| formula | space group | system | theory | remark | result |
|---|---|---|---|---|---|
| MnFeCo<sub>20</sub>Ni<sub>2</sub> | #38 | - | HSE06 | - | density of states within about 0.4 eV of the Fermi energy 0.347 states/eV per atom; near-E<sub>F</sub> spin polarization -43.14 %; maximum local spin moment 3.602 μ_B |
| RuCu<sub>4</sub>Al<sub>2</sub> | #107 | - | optB86b-vdW | doubtful: it includes the strain energy of another functional's geometry | formation energy from the elements 0.09 eV atom⁻¹ |
| erbium dialuminide | #227 | - | SevenNet-0 (machine-learned potential) | - | mean atomic volume 19.9 Å3/atom |
| Ag<sub>2</sub>CuRu<sub>2</sub> | #139 | - | HSE06 | - | calculated band gap 0.00 eV |
| SrCuTeO<sub>6</sub> | #163 | - | r²SCAN | - | density of states within about 0.4 eV of the Fermi energy 0.490 states/eV per atom |
| Ga<sub>2</sub>Zn<sub>2</sub>O<sub>5</sub> | #164 | - | TASK | - | CBM effective mass 0.32 mₑ |
| C<sub>20</sub>H<sub>16</sub>Br<sub>2</sub> | #2 | - | HSE06+D3 | doubtful | direction-averaged hole mass m<sub>h</sub> (harmonic mean) 6.335 mₑ |
| AgTeS2 | Pmn21 | +2% biaxial strain in the (010) plane | HSE06 | - | calculated band gap 0.00 eV |
| RbTlF<sub>2</sub> | #38 | - | TASK | - | calculated band gap 5.26 eV |
| MnPdP | #59 | magnetic moments in a 90° spiral | PBEsol | - | net spin moment 0.00 μB per atom |
| TaMo<sub>3</sub> | #71 | [001] axis strained uniaxially by -1% | r²SCAN | - | lattice parameter along the a axis 3.194 Å; lattice constant b 4.529 Å; lattice parameter c 8.927 Å; D<sub>calc</sub> 12.06 g/cm^3; average nearest-neighbour interatomic distance 2.730 Å; shortest Ta–neighbor distance in the first coordination shell 2.771 Å |
| Ti<sub>2</sub>Al<sub>3</sub>Ru<sub>3</sub> | #166 | - | AM05 | - | density of states within about 0.4 eV of the Fermi energy 0.813 states/eV per atom |
| β-GaSe | P63/mmc | +1% uniaxial strain along [0001], other dimensions held | r²SCAN+D3(BJ) | - | median of the energy distribution of optical transitions 5.118 eV; energy relative to the unstrained structure 0.144 meV atom⁻¹; applied uniaxial stress (σ > 0 for tension) 0.314 GPa |
| Co<sub>8</sub>InSiAl<sub>6</sub> | #69 | - | PBEsol | - | formation energy from the elements -0.49 eV atom⁻¹ |
| Pb<sub>3</sub>ZnTe<sub>4</sub> | #166 | - | GFN1-xTB (tight binding) | - | elastic stiffness constant C<sub>44</sub> 36.00 GPa; Poisson's ratio (Hill) 0.364; isotropic aggregate V<sub>P</sub> 3.563 km s⁻¹; aggregate shear-wave velocity V<sub>S</sub> 1.649 km s⁻¹; Θ<sub>D</sub> (elastic) 180.6 K |
| PdS<sub>2</sub>Br<sub>6</sub> | #2 | - | r²SCAN+rVV10 | - | mean atomic volume 28.3 Å3/atom |